[DFT-LDA] Sn4Pt(0 0 1) in Ccce, t_film = 6.5 Å: N(E) within ~0.2 eV of EF = 0.521 states/eV per atom